Calculated properties

* PtRu in P4/mmm, no. 123, [100], [001] shear strain component = +1.8%: HSE06 density of states within about 0.2 eV of the Fermi level 1.072 states/eV per atom, mean Fermi velocity 5.617 10⁵ m/s, energy relative to the unstrained cell 2.944 meV/atom, shear stress 3.762 GPa
* Sn2Ca2AsP in P4mm, no. 99: PBEsol density of states within about 0.2 eV of the Fermi level 0.230 states/eV per atom, shear modulus (Hill average) 27.88 GPa, Young's modulus (Hill average) 70.19 GPa, elastic constant C11 83.07 GPa, elastic constant C12 53.89 GPa, elastic constant C13 15.09 GPa
* Cd3SnSSe3 in R3m, no. 160, at 1 gigapascals: PBEsol density of states within about 0.2 eV of the Fermi level 0.132 states/eV per atom
* ScSe in P63/mmc, no. 194, in the ScTe lattice: HSE06 density of states within about 0.2 eV of the Fermi level 0.424 states/eV per atom, mean Fermi velocity 4.954 10⁵ m/s
* TaIrRhIn in I-4m2, on the lattice of ZrIrRhIn: r2SCAN density of states within about 0.2 eV of the Fermi level 0.738 states/eV per atom, mean Fermi velocity 2.455 10⁵ m/s, Drude plasma energy (mean over directions) 2.820 eV, Drude plasma energy (along c) 3.613 eV, resistivity times mean free path, ρλ (mean over directions) 18.98 10⁻¹⁶ Ω m², resistivity times mean free path, ρλ (in the basal plane) 23.54 10⁻¹⁶ Ω m²
* Ni4N in Pm-3m: HSE06 (remark: doubtful: the cells may be in different spin or electronic states, so their differences needn't come from the stated change) density of states within about 0.2 eV of the Fermi level 0.456 states/eV per atom, spin polarisation near the Fermi level -64.13 %, largest spin moment on one atom 0.808 μB
* Nb2Hf2GeSi in P4mm, on the lattice of Nb2Ti2GeSi: HSE06 density of states within about 0.2 eV of the Fermi level 0.430 states/eV per atom
* Ga2ZrSi in P4/mmm, no. 123, in the ZrGa2Al lattice: r2SCAN density of states within about 0.2 eV of the Fermi level 0.468 states/eV per atom, Drude plasma energy (mean over directions) 7.330 eV, Drude plasma energy (in the basal plane) 7.158 eV, Drude plasma energy (along c) 7.664 eV, resistivity times mean free path, ρλ (mean over directions) 8.823 10⁻¹⁶ Ω m², resistivity times mean free path, ρλ (in the basal plane) 9.212 10⁻¹⁶ Ω m²